Simulation summary

According to r²SCAN, Pt4GaAl [Cmcm] has a shortest Pt–Al bond length of 2.54 angstrom and a shortest Pt–Ga bond length of 2.65 angstrom. At the r²SCAN level, Y$_{3}$Ni$_{3}$Ir [Cmcm, No. 63] shows a shortest Ni–Ni distance of 2.40 angstrom, a shortest Ni–Ir bond length of 2.48 angstrom and a shortest Y–Ni bond length of 2.79 angstrom. At the r2SCAN+U+rVV10 level, Rb$_{3}$Cr$_{2}$SnBr$_{9}$ [P$\bar{3}$m1, No. 164] shows a shortest Cr–Br bond length of 2.62 angstrom, a shortest Sn–Br bond length of 2.85 angstrom and a shortest Rb–Br bond length of 3.77 angstrom. At the r²SCAN level, Li3IO4 [Pmn21] shows a shortest I–O bond length of 1.88 angstrom and a shortest Li–O bond length of 1.93 angstrom. At the r²SCAN level, Ta3PdCu [I4mm] shows a shortest Pd–Cu bond length of 2.69 angstrom, a shortest Ta–Cu bond length of 2.71 angstrom, a shortest Ta–Pd bond length of 2.76 angstrom and a shortest Ta–Ta distance of 2.81 angstrom. At the r²SCAN level, MnPd$_{3}$Pt$_{3}$ [R$\bar{3}$, No. 148] shows a shortest Mn–Pt bond length of 2.75 angstrom, a shortest Pd–Pt bond length of 2.75 angstrom and a shortest Pt–Pt distance of 2.75 angstrom. According to r²SCAN, Mg$_{5}$Bi [Cmmm, No. 65] has a shortest Mg–Mg distance of 3.13 angstrom and a shortest Mg–Bi bond length of 3.17 angstrom. At the r²SCAN level, Y$_{2}$Pt$_{3}$InGa$_{4}$ [P$\bar{4}$m2, No. 115] shows a shortest Pt–Ga bond length of 2.41 angstrom, a shortest In–Ga bond length of 2.65 angstrom and a shortest Y–Pt bond length of 3.19 angstrom. At the r²SCAN level, ThZrGe$_{2}$O$_{8}$ [I$\bar{4}$m2, No. 119] shows a shortest Ge–O bond length of 1.74 angstrom, a shortest Zr–O bond length of 2.20 angstrom and a shortest Th–O bond length of 2.30 angstrom. At the r²SCAN level, K$_{3}$Hg$_{2}$ [Immm, No. 71] shows a shortest Hg–Hg distance of 2.89 angstrom and a shortest K–Hg bond length of 3.57 angstrom. According to r²SCAN, Sr$_{3}$MgGe$_{2}$O$_{8}$ [C2/c, No. 15] has a shortest Ge–O bond length of 1.73 angstrom, a shortest Mg–O bond length of 2.05 angstrom and a shortest Sr–O bond length of 2.39 angstrom. At the r²SCAN level, monoclinic Dy$_{2}$O$_{3}$ [C2/m, No. 12] shows a shortest Dy–O bond length of 2.19 angstrom. According to r²SCAN, CuBeF$_{5}$ [C2/c, No. 15] has a shortest Be–F bond length of 1.55 angstrom and a shortest Cu–F bond length of 1.88 angstrom. At the r2SCAN+rVV10 level, Na$_{2}$SrZrCl$_{8}$ [P2/m, No. 10] shows a shortest Zr–Cl bond length of 2.47 angstrom, a shortest Na–Cl bond length of 2.67 angstrom and a shortest Sr–Cl bond length of 2.75 angstrom. At the r2SCAN+U level, MnInO$_{3}$ [P6$_{3}$cm, No. 185] shows a shortest Mn–O bond length of 1.89 angstrom and a shortest In–O bond length of 2.20 angstrom. According to r²SCAN, Co$_{2}$Ni$_{3}$ [C2/m, No. 12] has a shortest Ni–Ni distance of 2.30 angstrom and a shortest Co–Co distance of 2.36 angstrom.